1. InGaZnO$_4$ (amorphous, low density, 5.53 g/cm³), O atom (neighbours In at 2.04 Å (which has 4 O), In at 2.13 Å (5 O), In at 2.16 Å (6 O)), pristine, quenched model 7: LAK ΔSCF on r²SCAN geometries (remark: not checked against measurements; a learned potential made the glass) core-level O 1s binding-energy shift (relative to its element's mean in the defect-free film) -0.33 eV